First-principles data

| formula | symmetry | functional | remark | result |
|---|---|---|---|---|
| Ba2 H1 O6 Os1 | Cm | r2SCAN meta-GGA | - | largest local spin moment inside an integration sphere 0.35 μB |
| Pd2 Pt5 Ti2 | C2/m | r2SCAN meta-GGA | - | Drude plasma frequency 3.64 eV; √⟨v_F²⟩ 3.64 ×10⁵ m/s; ρ·λ 15.2 ×10⁻¹⁶ Ω m²; lowest free-carrier plasma energy 3.12 eV; maximum plasma frequency 3.99 eV; ρλ product along the best axis 12.7 ×10⁻¹⁶ Ω m² |
| Hf3NiAl3Ge2 | P-62m | r2SCAN meta-GGA | - | electric field gradient Vzz at Hf 5.92 ×10²¹ V/m²; η of the EFG at Hf 0.79; magnitude of e²qQ/h at the Hf site 482 MHz; highest nuclear quadrupole resonance frequency of hafnium 96.5 MHz; electric field gradient Vzz at Ni -3.76 ×10²¹ V/m²; η of the EFG at Ni 0.00 |
| FrUCl6 | R-3m | r2SCAN+U shifted to the HSE06 gap | - | index of refraction at 589 nm for light polarized perpendicular to the c-axis 1.80; refractive index at 589 nm for light polarized along c 1.82 |
| YCu3Ga2 | Cmmm | r2SCAN meta-GGA | - | unscreened free-carrier plasma energy ħω_p 5.88 eV; minimum unscreened plasma energy over polarizations 5.69 eV; energy of the lowest plasmon mode 14.53 eV; localized surface plasmon resonance quality factor −ε1/ε2 at 633 nm 0.08; solar absorptance αs (opaque) 39 %; fraction of daylight transmitted by a 10-nm-thick film 29 % |
| Sn4 Sr3 Zn2 | C2/m | r2SCAN meta-GGA | - | per-atom electron population of the occupied Zn(3d) states 10; occupied Zn 3d band centre relative to EF -7.96 eV; per-atom electron population of the occupied Sn(5s) states 1.6; occupied Sn 5s band centre relative to EF -7.83 eV; per-atom electron population of the occupied Sn(5p) states 3.7; occupied Sn 5p band centre relative to EF -2.52 eV |
| Hf8 Ir3 Ni1 | C222 | r2SCAN meta-GGA | - | nearest-neighbour bond length d(Hf–Ni) 2.73 angstrom; nearest-neighbour bond length d(Hf–Ir) 2.75 angstrom |
| Co1 Ni1 Pt2 | P4/mmm | r2SCAN meta-GGA | - | saturation magnetic polarisation Js 0.83 T; spin polarisation P(EF) -59 % |
| Sb2Te2Se | R3m | r2SCAN+rVV10 shifted to the HSE06 gap | - | calculated offset of the absorption onset above the band gap 0.07 eV; direct optical absorption onset E_onset at 10 μm⁻¹ 1.00 eV; optical absorption coefficient for vertical transitions at a wavelength of 589 nm 100 per μm; photovoltaic efficiency limit of a 0.5 μm film from direct optical transitions 20.1 % |
| La1 Mn4 O10 Sr3 | Pm | r2SCAN+U | - | formation energy per atom -2.71 eV atom⁻¹ |
| Ca3MnO4 | Pmmm | r2SCAN+U shifted to the HSE06 gap | - | direct optical absorption onset E_onset at 1 μm⁻¹ 5.05 eV; calculated offset of the absorption onset above the band gap 0.68 eV; direct optical absorption onset E_onset at 10 μm⁻¹ 5.76 eV; optical absorption coefficient for vertical transitions at a wavelength of 589 nm 0.00 per μm; photovoltaic efficiency limit of a 0.5 μm film from direct optical transitions 0.0 % |
| Fr3PbHg2F9 | P-3m1 | r2SCAN meta-GGA | - | calculated direct gap Eg^dir 2.78 eV; calculated band-gap energy (incl. SOC) 1.68 eV; calculated spin-orbit-corrected direct band-gap energy 2.64 eV |
| Sc5HfZn4 | P4/mmm | r2SCAN meta-GGA | metallic, and in good metals electrons carry most of the heat | Pugh's ductility index (B/G) 1.57; longitudinal sound velocity 5.17 km s⁻¹; shear-wave speed cs 3.04 km s⁻¹; Debye sound velocity vD 3.37 km s⁻¹; Debye temperature (ΘD) 373 K; minimum phonon thermal conductivity 0.87 W/(m K) |
| Hf1 Mn1 Ru1 Ti1 | F-43m | r2SCAN meta-GGA | - | average volume per atom 15.3 Å³/atom |
| Ag4 Bi1 P10 | R3m | r2SCAN meta-GGA | - | elastic constant C11 85.7 GPa; elastic constant C12 42.3 GPa; elastic constant C13 38.3 GPa; elastic constant C33 137 GPa; elastic constant C44 28.8 GPa; elastic constant C14 11.2 GPa |
| Mg1 Rh6 Sc5 | Immm | r2SCAN meta-GGA | - | nearest-neighbour bond length d(Sc–Rh) 2.71 angstrom; nearest-neighbour bond length d(Mg–Rh) 2.78 angstrom |